Simulation summary

ScInCrF6 in C2, No. 5 / r2SCAN+U / valence-band effective DOS at 300 K: 1.5e+21 cm⁻³ / energy separation to the next valence band of the same spin: 0.74 eV / energy spacing ΔE between the α- and β-spin valence-band tops: 1.51 eV
SrNi(SO4)2 in R-3, No. 148 / r2SCAN+U / valence-band effective DOS at 300 K: 4.8e+20 cm⁻³ / energy separation to the next valence band of the same spin: 0.07 eV / energy spacing ΔE between the α- and β-spin valence-band tops: 0.27 eV
C20H28N8Na2NiO6 in P-1 / r2SCAN+rVV10 / valence-band effective DOS at 300 K: 1.1e+21 cm⁻³ / energy separation to the next valence band of the same spin: 0.47 eV / energy spacing ΔE between the α- and β-spin valence-band tops: 0.21 eV
YbSnI4 in P2/m, No. 10 / r2SCAN+rVV10 / valence-band effective DOS at 300 K: 5.1e+21 cm⁻³ / valence-band separation E_v1 − E_v2: 0.00 eV